Computed values

When the aqueous equilibrium [TaO(OH)3(H2O)2] + C5H8O2 ⇌ [Ta(C5H7O2)(OH)4] + 2 H2O (ligand, in any protonation state: acetylacetonate) is calculated with ωB97M-V/SMD//B3LYP-D4 with no outer waters (remark: not checked against measurements, and ωB97M-V/SMD's mean absolute error on binding constants is 8.1 log units), the log10 equilibrium constant (25 °C) is 7.8 and the standard-state reaction Gibbs free energy (25 °C) is -44.3 kJ/mol.
When the aqueous equilibrium [Sb(OH)4]⁻ + C2H2O4 ⇌ [Sb(C2O4)(OH)2]⁻ + 2 H2O (ligand, in any protonation state: oxalate) is calculated with ωB97M-V/SMD//B3LYP-D4 with 12 explicit outer waters (remark: not checked against measurements, and ωB97M-V/SMD's mean absolute error on binding constants is 1.8 log units), the log10 equilibrium constant (25 °C) is 16.2 and the standard-state reaction Gibbs free energy (25 °C) is -92.4 kJ/mol.
When the aqueous ligand substitution [B(OH)4]⁻ + H2O2 → [B(HO2)(OH)3]⁻ + H2O (ligand, in any protonation state: peroxide) is calculated with ωB97M-V/C-PCM//B3LYP-D4 with no outer waters (remark: not checked against measurements, and ωB97M-V/SMD's mean absolute error on binding constants is 8.1 log units), the log10 equilibrium constant (25 °C) is 3.7.
When the reaction [WO2(OH)2(H2O)2] + C2H5NO2 ⇌ [WO2(C2H4NO2)(OH)(H2O)] + 2 H2O in aqueous solution (ligand, in any protonation state: acetohydroxamate) is calculated with ωB97M-V/SMD//B3LYP-D4 with 12 explicit outer waters (remark: not checked against measurements, and ωB97M-V/SMD's mean absolute error on binding constants is 1.8 log units), the log10 equilibrium constant (25 °C) is 6.1 and the standard-state reaction Gibbs free energy (25 °C) is -35.0 kJ/mol.
When NH2OH binding to [TiO(H2O)5]²⁺ in water (giving [Ti(NH2O)(OH)(H2O)4]²⁺ + H2O) (ligand, in any protonation state: hydroxylamine) is calculated with ωB97M-V/SMD//B3LYP-D4 with 12 explicit outer waters (remark: not checked against measurements, and ωB97M-V/SMD's mean absolute error on binding constants is 1.8 log units), the log10 equilibrium constant (25 °C) is 6.4 and the standard-state reaction Gibbs free energy (25 °C) is -36.6 kJ/mol.
When the solution equilibrium [WO4]^2- + C2H5NO2 <=> [WO3(C2H4NO2)(OH)]^2- with water as the solvent (ligand, in any protonation state: glycinate) is calculated with ωB97M-V/C-PCM//B3LYP-D4 with no outer waters (remark: not checked against measurements, and ωB97M-V/SMD's mean absolute error on binding constants is 8.1 log units), the log10 equilibrium constant (25 °C) is 2.6.
When the aqueous-phase association [Ge(OH)4] + C2H2O4 ⇌ [Ge(C2O4)(OH)2(H2O)2] (ligand, in any protonation state: oxalate) is calculated with r2SCAN-D4/SMD//B3LYP-D4 with no outer waters (remark: not checked against measurements, and ωB97M-V/SMD's mean absolute error on binding constants is 8.1 log units), the log10 equilibrium constant (25 °C) is -1.3.
We ran PBE0-D3(BJ)/SMD//B3LYP-D4 with no outer waters and a literature proton hydration energy on [SbCl2(OH)(H2O)](aq) + H⁺(aq) + Cl⁻(aq) = [SbCl3(H2O)](aq) + H2O (remark: not checked against measurements, and ωB97M-V/SMD's mean absolute error on binding constants is 8.1 log units) and found that its log10 equilibrium constant (25 °C) is 8.2.
We ran r2SCAN-D4/SMD//B3LYP-D4 with 12 explicit outer waters on the solution equilibrium [MoO4]^2- + C2H6O2 <=> [MoO3(C2H4O2)(H2O)]^2- with water as the solvent (ligand, in any protonation state: ethylene glycol) (remark: not checked against measurements, and ωB97M-V/SMD's mean absolute error on binding constants is 1.8 log units) and found that its log10 equilibrium constant (25 °C) is -4.5.
When the aqueous equilibrium [GeCl3(OH)3]²⁻ + Cl⁻ + H⁺ ⇌ [GeCl4(OH)2]²⁻ + H2O is calculated with r2SCAN-D4/SMD//B3LYP-D4 with no outer waters and a literature proton hydration energy (remark: not checked against measurements, and ωB97M-V/SMD's mean absolute error on binding constants is 8.1 log units), the log10 equilibrium constant (25 °C) is 7.1.
We ran ωB97M-V/SMD//B3LYP-D4 with 12 explicit outer waters on the conversion of [SiO2(OH)2]²⁻ and C4H6O5 to [Si(C4H3O5)(OH)3]²⁻ and H2O in the aqueous phase (ligand, in any protonation state: L-malate) (remark: not checked against measurements, and ωB97M-V/SMD's mean absolute error on binding constants is 1.8 log units) and found that its log10 equilibrium constant (25 °C) is 12.3 and its standard-state reaction Gibbs free energy (25 °C) is -70.0 kJ/mol.
We ran PBE0-D3(BJ)/SMD//B3LYP-D4 with 12 explicit outer waters on the aqueous-phase association [Zr(C2H4NO2)(OH)3(H2O)] + C2H5NO2 ⇌ [Zr(C2H4NO2)2(OH)2(H2O)2] (ligand, in any protonation state: glycinate) (remark: not checked against measurements, and ωB97M-V/SMD's mean absolute error on binding constants is 1.8 log units) and found that its log10 equilibrium constant (25 °C) is 1.8.
When the aqueous ligand substitution [MoF(OH)3(H2O)2] + HF → [MoF2(OH)2(H2O)2] + H2O is calculated with ωB97M-V/SMD//B3LYP-D4 with no outer waters (remark: not checked against measurements, and ωB97M-V/SMD's mean absolute error on binding constants is 8.1 log units), the log10 equilibrium constant (25 °C) is 7.8 and the standard-state reaction Gibbs free energy (25 °C) is -44.6 kJ/mol.
When the aqueous ligand substitution [CrO3(OH)]⁻ + H2O2 → [CrO2(O2)(OH)]⁻ + H2O (ligand, in any protonation state: peroxide) is calculated with PBE0-D3(BJ)/SMD//B3LYP-D4 with no outer waters (remark: not checked against measurements, and ωB97M-V/SMD's mean absolute error on binding constants is 8.1 log units), the log10 equilibrium constant (25 °C) is 1.7.
We ran DLPNO-CCSD(T)/CBS//B3LYP-D4 plus ωB97M-V/SMD solvation with no outer waters on the reaction [Ti(OH)4(H2O)2] + C2H5NO2 ⇌ [Ti(C2H4NO2)(OH)3(H2O)] + 2 H2O in aqueous solution (ligand, in any protonation state: acetohydroxamate) (remark: not checked against measurements, and ωB97M-V/SMD's mean absolute error on binding constants is 8.1 log units) and found that its log10 equilibrium constant (25 °C) is 12.5.
We ran ωB97M-V/C-PCM//B3LYP-D4 with no outer waters on the solution equilibrium [WO4]^2- + HF <=> [WO3F(OH)]^2- with water as the solvent (remark: not checked against measurements, and ωB97M-V/SMD's mean absolute error on binding constants is 8.1 log units) and found that its log10 equilibrium constant (25 °C) is 6.2.
We ran ωB97M-V/SMD//B3LYP-D4 with 12 explicit outer waters plus a DLPNO-CCSD(T) correction found without them on the aqueous ligand substitution [SiO(OH)3]⁻ + C2H2O4 → [Si(C2O4)(OH)3]⁻ + H2O (ligand, in any protonation state: oxalate) (remark: not checked against measurements, and ωB97M-V/SMD's mean absolute error on binding constants is 1.8 log units) and found that its log10 equilibrium constant (25 °C) is 5.2.
When the aqueous equilibrium [Zr(OH)2(H2O)6]²⁺ + C4H6O6 ⇌ [Zr(C4H4O6)(H2O)6]²⁺ + 2 H2O (ligand, in any protonation state: L-tartrate) is calculated with PBE0-D3(BJ)/SMD//B3LYP-D4 with no outer waters (remark: not checked against measurements, and ωB97M-V/SMD's mean absolute error on binding constants is 8.1 log units), the log10 equilibrium constant (25 °C) is 9.0.
When the H⁺-consuming complexation of aqueous [Hf(OH)4(H2O)2] by NCS⁻ yielding [Hf(NCS)(OH)3(H2O)2] and H2O (ligand, in any protonation state: thiocyanate) is calculated with LC-ωPBE-D3(BJ)/SMD//B3LYP-D4 with no outer waters and a literature proton hydration energy (remark: not checked against measurements, and ωB97M-V/SMD's mean absolute error on binding constants is 8.1 log units), the log10 equilibrium constant (25 °C) is 11.3.
When the aqueous equilibrium [GeCl(OH)3] + Cl⁻ + H⁺ ⇌ [GeCl2(OH)2(H2O)] is calculated with ωB97M-V/SMD//B3LYP-D4 with 12 explicit outer waters plus a DLPNO-CCSD(T) correction found without them (remark: not checked against measurements, and ωB97M-V/SMD's mean absolute error on binding constants is 1.8 log units), the log10 equilibrium constant (25 °C) is -3.8.
We ran PBE0-D3(BJ)/SMD//B3LYP-D4 with 12 explicit outer waters on the aqueous ligand substitution [Hf(OH)4(H2O)2] + H4SiO4 → [Hf(H3SiO4)(OH)3(H2O)2] + H2O (ligand, in any protonation state: silicate) (remark: not checked against measurements, and ωB97M-V/SMD's mean absolute error on binding constants is 1.8 log units) and found that its log10 equilibrium constant (25 °C) is 4.0.
We ran ωB97M-V/SMD//B3LYP-D4 with 12 explicit outer waters on the aqueous ligand substitution [MoO3(OH)]⁻ + C6H8O7 → [MoO2(C6H6O7)(OH)]⁻ + H2O (ligand, in any protonation state: citrate) (remark: not checked against measurements, and ωB97M-V/SMD's mean absolute error on binding constants is 1.8 log units) and found that its log10 equilibrium constant (25 °C) is 6.2 and its standard-state reaction Gibbs free energy (25 °C) is -35.6 kJ/mol.
We ran ωB97M-V/C-PCM//B3LYP-D4 with no outer waters and a literature proton hydration energy on the aqueous equilibrium [Hf(OH)6]²⁻ + Cl⁻ + H⁺ ⇌ [HfCl(OH)5]²⁻ + H2O (remark: not checked against measurements, and ωB97M-V/SMD's mean absolute error on binding constants is 8.1 log units) and found that its log10 equilibrium constant (25 °C) is 12.9.
We ran LC-ωPBE-D3(BJ)/SMD//B3LYP-D4 with no outer waters on the reaction [Ti(OH)4(H2O)2] + C4H6O4 ⇌ [Ti(C4H5O4)(OH)3(H2O)] + 2 H2O in aqueous solution (ligand, in any protonation state: succinate) (remark: not checked against measurements, and ωB97M-V/SMD's mean absolute error on binding constants is 8.1 log units) and found that its log10 equilibrium constant (25 °C) is 6.5.